First-principles data

compound & symmetry & theory & total energy with respect to the I-4 structure [meV atom⁻¹] \\
\hline
tetragonal LiH2N & P42/ncm, No. 138 & vdW-DF-C09 & 17.14 \\
rhombohedral zinc gallium sulfide & R3m, No. 160 & rev-vdW-DF2 & 135.1 \\